Simulation summary

At the HSE06 hybrid DFT level, monoclinic RbCrF3 (C2/m, #12) shows a magnetic moment per atom of 0.80 μB per atom.
At the r2SCAN meta-GGA level, monoclinic Co3Cu7 (Cm, #8) (lattice fixed to that of Rh3Cu7) shows a magnetic moment per atom of 0.55 μB per atom.
According to rMS-RPBEl, orthorhombic IrNi5 (Cmmm, #65) has a magnetic moment per atom of 0.67 μB per atom.
According to DFT (PBEsol), FeBi2 (I4/mcm) (spins parallel) has a magnetic moment per atom of 0.77 μB per atom.